AgCu2Ir (P4/mmm), 5 GPa | MVS | N(E) within ~0.2 eV of E_F 0.806 states/eV per atom | average Fermi velocity 3.768 10⁵ m/s